Simulation summary

According to DD-r2SCAN, a vacancy of O next to a vacancy of O in monoclinic HfO2 (space group P21/c) (on the O site with 4 Hf neighbours at a mean 2.20 Å and the O site with 4 Hf neighbours at a mean 2.20 Å, net spin 1 μB at charge -1 and 0 μB at charge -2) (remark: the spin is unsure; a lower electronic state was found; such values missed their lab check) has a vertical luminescence energy for conduction-band electron capture, initial defect charge -1 of 0.10 eV and a vertical absorption energy for exciting an electron from the defect at charge -2 to the conduction band of 1.37 eV.